Relaxed structures from a DFT study of the reaction N-Ti(NH2)2(NMe2)* + NH3 → N-Ti(NH2)3* + HNMe2 (co-reactant's ligand exchange; following N-H* + Ti(NMe2)4 → N-Ti(NMe2)3* + HNMe2 and then N-Ti(NMe2)3* + NH3 → N-Ti(NH2)(NMe2)2* + HNMe2 and then N-Ti(NH2)(NMe2)2* + NH3 → N-Ti(NH2)2(NMe2)* + HNMe2; the grafted Ti is bonded to one NH of the surface) on β-Si3N4(0001) with 6.0 NH2 and 6.0 NH per nm²

They can include metastable forms, forms that only their symmetry keeps from distorting, and reference structures, such as a clean host or a free molecule. Many lattices were held, and may come from another functional. Learned potentials proposed many of the starting structures, and made any amorphous part.

A slab (50 H, 72 N, 45 Si and 1 Ti atoms), relaxed in r2SCAN+rVV10 with the first 60 atoms held:
168
Lattice="13.1581 0 0 -6.5791 11.3953 0 0 0 27.5" pbc="T T F"
H 10.907 0.976 6
H 6.859 1.361 6
H 1.971 1.461 6
H 4.328 4.775 6
H 0.28 5.159 6
H 8.55 5.26 6
H -2.251 8.573 6
H 6.859 8.958 6
H 1.971 9.058 6
H 4.546 1.866 6.36
H -0.657 2.727 6.36
H 9.269 3.005 6.359
H -2.033 5.664 6.36
H 5.922 6.525 6.36
H 2.689 6.803 6.359
H 4.546 9.463 6.36
H -0.657 10.323 6.36
H -3.89 10.602 6.359
N 8.772 0 7.197
Si 10.487 0.212 7.197
Si 7.731 1.379 7.197
Si 1.52 2.207 7.197
N -0.203 2.392 7.197
N 4.609 2.426 7.197
N 8.752 2.779 7.197
N 2.193 3.798 7.197
Si 3.908 4.011 7.197
Si 1.152 5.177 7.197
Si 8.099 6.006 7.197
N -1.97 6.225 7.197
N 6.376 6.191 7.197
N 2.173 6.577 7.197
N -4.386 7.597 7.197
Si -2.672 7.809 7.197
Si 7.731 8.975 7.197
Si 1.52 9.804 7.197
N -0.203 9.989 7.197
N 4.609 10.023 7.197
N -4.406 10.375 7.197
N 4.386 0 8.649
N 10.985 1.02 8.649
N 1.97 1.372 8.649
N 6.783 1.406 8.649
Si 5.059 1.591 8.649
Si -1.152 2.42 8.649
Si 9.251 3.586 8.649
N -2.193 3.799 8.649
N 4.406 4.818 8.649
N 0.203 5.205 8.649
N 8.549 5.171 8.649
Si -1.52 5.389 8.649
Si 5.427 6.218 8.649
Si 2.672 7.384 8.649
N 4.386 7.597 8.649
N -2.173 8.617 8.649
N 1.97 8.969 8.649
N 6.782 9.003 8.649
Si 5.059 9.188 8.649
Si -1.152 10.017 8.649
Si -3.908 11.183 8.649
N 8.771 0 10.13
Si 10.492 0.199 10.102
Si 7.738 1.391 10.102
Si 1.507 2.209 10.101
N -0.218 2.392 10.094
N 4.616 2.413 10.093
N 8.761 2.793 10.095
N 2.193 3.799 10.133
Si 3.914 3.998 10.102
Si 1.158 5.189 10.105
Si 8.086 6.006 10.101
N -1.959 6.211 10.097
N 6.361 6.187 10.094
N 2.183 6.588 10.09
N -4.385 7.597 10.133
Si -2.663 7.796 10.103
Si 7.739 8.987 10.102
Si 1.504 9.805 10.099
N -0.22 9.991 10.092
N 4.619 10.01 10.094
N -4.4 10.39 10.094
Si 2.673 7.402 11.544
N 1.95 8.971 11.547
N 4.383 0.003 11.643
N 10.99 1 11.557
N 1.948 1.377 11.557
N 6.793 1.425 11.557
Si 5.074 1.588 11.555
Si -1.166 2.405 11.55
Si 9.25 3.602 11.556
N 4.415 4.795 11.558
N 0.222 5.225 11.567
N 8.535 5.175 11.556
Si -1.498 5.388 11.56
Si 5.419 6.202 11.556
N 4.391 7.594 11.641
N -2.165 8.6 11.556
N 6.796 9.019 11.557
Si 5.076 9.182 11.554
Si -1.165 10.009 11.552
Si -3.914 11.2 11.556
N -2.189 3.799 11.65
N -0.158 2.41 12.933
N 4.563 2.448 12.941
N 8.764 2.722 12.937
N -2.019 6.248 12.944
N 6.426 6.219 12.937
N 2.204 6.51 12.924
N -0.157 10.032 12.925
N 4.552 10.042 12.936
N -4.403 10.324 12.939
Si 10.474 0.225 13.022
Si 7.726 1.364 13.017
Si 1.539 2.207 13.021
Si 3.899 4.021 13.023
Si 1.156 5.164 13.037
Si 8.12 6.011 13.017
Si -2.673 7.829 13.024
Si 7.727 8.961 13.018
Si 1.535 9.809 13.014
N 8.77 0.002 13.171
N 2.193 3.793 13.186
N -4.381 7.6 13.184
H 4.145 1.813 13.622
H 9.521 2.67 13.62
H -0.56 3.01 13.646
H -2.482 5.62 13.604
H 2.983 6.424 13.582
H 6.082 6.894 13.622
H 4.144 9.409 13.624
H -3.64 10.274 13.616
H -0.512 10.674 13.631
H 1.874 7.912 14.212
N 10.916 1.102 14.445
N 6.745 1.329 14.448
N 2.091 1.376 14.428
N 4.331 4.932 14.419
N 8.689 5.175 14.42
N -2.238 8.73 14.432
N 2.008 8.917 14.401
N 6.717 8.9 14.423
H 6.072 2.084 14.525
H 8.38 4.219 14.545
N 0.267 5.244 14.507
H -0.588 5.783 14.533
H 6.054 9.657 14.529
H 1.793 0.422 14.576
H 11.91 1.241 14.583
H 5.302 5.147 14.591
H -1.26 8.918 14.613
H 0.25 4.457 15.136
H 10.499 0.678 15.272
H 7.315 1.279 15.287
H 2.107 1.913 15.284
H 3.82 4.728 15.267
H 8.612 5.704 15.279
H -2.699 8.416 15.277
H 7.216 8.72 15.285
H -0.17 10.913 15.985
Ti 1.845 9.258 16.25
H 1.286 6.801 16.643
H 4.304 10.06 16.635
N 0.238 10.222 16.609
N 3.346 10.283 16.88
N 1.768 7.569 17.107
H -0.442 9.951 17.308
H 3.335 10.975 17.618
H 2.323 7.22 17.876

A slab (50 H, 72 N, 45 Si and 1 Ti atoms), relaxed in r2SCAN+rVV10 with the first 60 atoms held:
168
Lattice="13.1581 0 0 -6.5791 11.3953 0 0 0 27.5" pbc="T T F"
H 10.907 0.976 6
H 6.859 1.361 6
H 1.971 1.461 6
H 4.328 4.775 6
H 0.28 5.159 6
H 8.55 5.26 6
H -2.251 8.573 6
H 6.859 8.958 6
H 1.971 9.058 6
H 4.546 1.866 6.36
H -0.657 2.727 6.36
H 9.268 3.005 6.359
H -2.033 5.664 6.36
H 5.922 6.525 6.36
H 2.69 6.803 6.359
H 4.546 9.463 6.36
H -0.657 10.323 6.36
H -3.89 10.602 6.359
N 8.772 0 7.197
Si 10.487 0.212 7.197
Si 7.731 1.378 7.197
Si 1.52 2.207 7.197
N -0.203 2.392 7.197
N 4.609 2.426 7.197
N 8.752 2.779 7.197
N 2.193 3.798 7.197
Si 3.908 4.011 7.197
Si 1.152 5.177 7.197
Si 8.099 6.006 7.197
N -1.97 6.225 7.197
N 6.376 6.19 7.197
N 2.173 6.577 7.197
N -4.386 7.597 7.197
Si -2.672 7.809 7.197
Si 7.731 8.975 7.197
Si 1.52 9.804 7.197
N -0.203 9.989 7.197
N 4.609 10.023 7.197
N -4.406 10.375 7.197
N 4.386 0 8.649
N 10.985 1.02 8.649
N 1.97 1.372 8.649
N 6.782 1.406 8.649
Si 5.059 1.591 8.649
Si -1.152 2.42 8.649
Si 9.251 3.586 8.649
N -2.193 3.798 8.649
N 4.406 4.818 8.649
N 0.203 5.205 8.649
N 8.549 5.171 8.649
Si -1.52 5.39 8.649
Si 5.427 6.218 8.649
Si 2.672 7.384 8.649
N 4.386 7.597 8.649
N -2.173 8.617 8.649
N 1.97 8.969 8.649
N 6.782 9.003 8.649
Si 5.059 9.188 8.649
Si -1.152 10.017 8.649
Si -3.908 11.183 8.649
N 8.773 -0.001 10.132
Si 10.493 0.201 10.104
Si 7.739 1.39 10.103
Si 1.505 2.208 10.102
N -0.22 2.392 10.095
N 4.618 2.413 10.094
N 8.762 2.791 10.095
N 2.192 3.798 10.132
Si 3.914 3.997 10.101
Si 1.159 5.189 10.102
Si 8.086 6.005 10.102
N -1.962 6.212 10.094
N 6.361 6.189 10.094
N 2.181 6.59 10.094
N -4.386 7.596 10.133
Si -2.665 7.797 10.101
Si 7.739 8.987 10.101
Si 1.506 9.804 10.103
N -0.219 9.989 10.092
N 4.618 10.01 10.095
N -4.4 10.39 10.094
N 4.385 0.004 11.642
N 10.993 1 11.561
N 1.948 1.376 11.557
N 6.799 1.421 11.556
Si 5.081 1.589 11.557
Si -1.164 2.409 11.557
Si 9.244 3.598 11.56
N 10.963 3.798 11.648
N 4.411 4.801 11.554
N 0.215 5.222 11.556
N 8.531 5.173 11.557
Si -1.506 5.385 11.555
Si 5.417 6.204 11.554
Si 2.667 7.401 11.553
N 4.387 7.594 11.645
N -2.168 8.6 11.555
N 1.946 8.97 11.558
N 6.795 9.015 11.555
Si 5.074 9.18 11.552
Si -1.166 10.009 11.55
Si -3.911 11.201 11.554
N -0.157 2.436 12.938
N 4.562 2.455 12.935
N 8.751 2.72 12.941
N -2.02 6.25 12.937
N 6.424 6.222 12.935
N 2.19 6.515 12.938
N -0.166 10.026 12.93
N 4.555 10.04 12.932
N -4.4 10.322 12.936
Si 10.475 0.221 13.022
Si 7.718 1.358 13.03
Si 1.538 2.212 13.019
Si 3.899 4.024 13.016
Si 1.145 5.161 13.017
Si 8.118 6.007 13.019
Si -2.679 7.825 13.018
Si 7.729 8.96 13.012
Si 1.525 9.807 13.026
N 2.195 3.801 13.182
N -4.384 7.597 13.183
N 2.193 11.389 13.182
H 4.157 1.821 13.623
H 9.495 2.686 13.639
H -0.485 3.131 13.61
H -2.443 5.617 13.618
H 2.97 6.427 13.593
H 6.078 6.891 13.622
H 4.204 9.41 13.649
H -3.639 10.272 13.615
H -0.506 10.71 13.608
H 1.768 7.939 14.33
N 10.954 1.094 14.439
N 6.72 1.278 14.421
N 2.097 1.377 14.424
H 11.932 1.364 14.446
N 4.339 4.937 14.419
N 0.144 5.104 14.423
N 8.674 5.174 14.426
N -2.233 8.725 14.424
N 6.731 8.915 14.433
H 1.79 0.422 14.548
H -0.529 5.851 14.534
H -1.253 8.944 14.547
N 1.952 8.942 14.453
H 6.045 2.001 14.616
H 8.358 4.222 14.56
H 5.323 5.122 14.56
H 6.115 9.711 14.558
H 7.085 0.815 15.245
H 10.736 0.591 15.294
H 2.021 1.906 15.283
H 3.895 4.629 15.275
H 0.651 4.937 15.283
H 8.608 5.709 15.282
H -2.655 8.399 15.284
H 7.275 8.757 15.274
H 4.828 8.577 15.933
Ti 2.352 9.409 16.24
H 8.861 0.653 16.292
N 4.223 9.165 16.497
N 1.911 11.212 16.729
H 0.466 7.942 17.243
H 4.774 9.661 17.187
N 1.418 8.242 17.419
H 7.989 0.07 17.571
H 1.81 7.702 18.179

A slab (50 H, 72 N, 45 Si and 1 Ti atoms), relaxed in r2SCAN+rVV10 with the first 60 atoms held:
168
Lattice="13.1581 0 0 -6.5791 11.3953 0 0 0 27.5" pbc="T T F"
H 10.907 0.976 6
H 6.859 1.361 6
H 1.971 1.461 6
H 4.328 4.775 6
H 0.28 5.159 6
H 8.55 5.26 6
H -2.251 8.573 6
H 6.859 8.958 6
H 1.971 9.058 6
H 4.546 1.866 6.36
H -0.657 2.727 6.36
H 9.268 3.005 6.359
H -2.033 5.664 6.36
H 5.922 6.525 6.36
H 2.69 6.803 6.359
H 4.546 9.463 6.36
H -0.657 10.323 6.36
H -3.89 10.602 6.359
N 8.772 0 7.197
Si 10.487 0.212 7.197
Si 7.731 1.378 7.197
Si 1.52 2.207 7.197
N -0.203 2.392 7.197
N 4.609 2.426 7.197
N 8.752 2.779 7.197
N 2.193 3.798 7.197
Si 3.908 4.011 7.197
Si 1.152 5.177 7.197
Si 8.099 6.006 7.197
N -1.97 6.225 7.197
N 6.376 6.19 7.197
N 2.173 6.577 7.197
N -4.386 7.597 7.197
Si -2.672 7.809 7.197
Si 7.731 8.975 7.197
Si 1.52 9.804 7.197
N -0.203 9.989 7.197
N 4.609 10.023 7.197
N -4.406 10.375 7.197
N 4.386 0 8.649
N 10.985 1.02 8.649
N 1.97 1.372 8.649
N 6.782 1.406 8.649
Si 5.059 1.591 8.649
Si -1.152 2.42 8.649
Si 9.251 3.586 8.649
N -2.193 3.798 8.649
N 4.406 4.818 8.649
N 0.203 5.205 8.649
N 8.549 5.171 8.649
Si -1.52 5.39 8.649
Si 5.427 6.218 8.649
Si 2.672 7.384 8.649
N 4.386 7.597 8.649
N -2.173 8.617 8.649
N 1.97 8.969 8.649
N 6.782 9.003 8.649
Si 5.059 9.188 8.649
Si -1.152 10.017 8.649
Si -3.908 11.183 8.649
N 8.772 -0.001 10.129
Si 10.493 0.201 10.103
Si 7.738 1.39 10.102
Si 1.505 2.207 10.102
N -0.219 2.392 10.095
N 4.617 2.413 10.095
N 8.76 2.792 10.095
N 2.193 3.798 10.133
Si 3.914 3.998 10.101
Si 1.158 5.188 10.102
Si 8.087 6.006 10.102
N -1.962 6.212 10.095
N 6.362 6.189 10.093
N 2.183 6.588 10.093
N -4.386 7.597 10.132
Si -2.664 7.798 10.102
Si 7.738 8.987 10.102
Si 1.505 9.804 10.101
N -0.22 9.99 10.093
N 4.618 10.009 10.095
N -4.4 10.39 10.095
Si 2.671 7.401 11.549
N 4.383 0.002 11.645
N 10.993 1 11.556
N 1.95 1.377 11.558
N 6.795 1.422 11.555
Si 5.077 1.587 11.557
Si -1.163 2.407 11.557
Si 9.246 3.599 11.558
N -2.193 3.798 11.647
N 4.413 4.8 11.555
N 0.216 5.221 11.557
N 8.533 5.174 11.556
Si -1.506 5.385 11.556
Si 5.42 6.205 11.554
N 4.389 7.595 11.648
N -2.167 8.6 11.556
N 1.948 8.969 11.554
N 6.796 9.017 11.557
Si 5.076 9.183 11.555
Si -1.165 10.008 11.553
Si -3.914 11.199 11.557
N -0.157 2.425 12.939
N 4.568 2.451 12.942
N 8.752 2.725 12.941
N 6.425 6.218 12.937
N -2.018 6.25 12.937
N 2.196 6.508 12.934
N -0.161 10.029 12.932
N 4.557 10.047 12.935
N -4.407 10.323 12.94
Si 10.476 0.23 13.023
Si 7.724 1.361 13.019
Si 1.536 2.208 13.021
Si 3.901 4.02 13.013
Si 1.144 5.154 13.018
Si 8.121 6.007 13.019
Si -2.679 7.825 13.02
Si 7.724 8.959 13.02
Si 1.531 9.817 13.016
N 8.773 -0.001 13.162
N 2.197 3.797 13.183
N -4.384 7.598 13.185
H 4.149 1.817 13.624
H 9.509 2.669 13.625
H -0.503 3.091 13.631
H -2.438 5.617 13.62
H 2.982 6.406 13.58
H 6.091 6.907 13.613
H 4.182 9.413 13.637
H -3.645 10.274 13.619
H -0.496 10.713 13.612
H 1.782 7.912 14.209
N 10.901 1.119 14.436
N 6.731 1.271 14.427
N 2.1 1.377 14.428
N 4.351 4.935 14.419
N 0.15 5.111 14.428
N 8.681 5.175 14.425
N -2.232 8.728 14.422
N 1.964 8.911 14.418
N 6.716 8.879 14.422
H 5.345 5.098 14.533
H -0.526 5.857 14.531
H -1.258 8.974 14.547
H 1.788 0.423 14.554
H 11.883 1.324 14.567
H 6.067 2.01 14.606
H 8.386 4.218 14.559
H 6.056 9.627 14.583
H 10.495 0.695 15.268
H 7.212 0.974 15.266
H 2.013 1.909 15.285
H 3.938 4.582 15.275
H 0.662 4.964 15.289
H 8.632 5.708 15.283
H -2.675 8.448 15.287
H 7.192 8.617 15.275
H 4.064 7.088 15.804
Ti 2.317 8.956 16.257
N 3.625 7.604 16.563
H -0.193 8.343 16.73
N 3.041 10.621 16.897
N 0.66 8.671 17.167
H 3.985 10.732 17.247
H 2.468 11.387 17.231
H 3.779 7.108 17.432
H 0.522 8.733 18.168
